compound	symmetry	functional	result
CsIn2Sn2Br7	Imm2	r2SCAN + spin-orbit coupling	valence-band spin splitting 51 meV; spin splitting of the conduction band 120 meV
BaCa2Si3O9	P-1	r2SCAN + spin-orbit coupling	valence-band spin splitting 0.00 meV; linear spin-splitting coefficient for holes 0.00 eV Å; spin splitting of the conduction band 0.00 meV; conduction-band spin-splitting constant α 0.00 eV Å